formula & system & method & remark & iridium 4f7/2 electron binding energy below the Fermi level after calibration against a single experimental peak [eV] & XPS chemical shift of Ir 4f7/2 from the substrate component [eV] \\
\hline
adsorbate-free Ir (111) facet & surface Ir atom (bonded to 9 Ir, and to O of the adsorbate; 0.1 Å above the adsorbate-free surface's top heavy atom) beside intact adsorbed AlMe2(OiPr), 0.98 nm⁻² coverage & RPBE ΔSCF on r2SCAN+rVV10 geometries & its lab check passed, but had no case like this; partly dissociated, with a bond stretched by over 18% & 60.72 & -0.09 \\